With PET-OMat-S+D3(BJ) (machine-learned potential), we obtain for Hg4As3P5 (P1) (remark: without LO-TO splitting) an ω_max(Γ) of 438 cm⁻¹.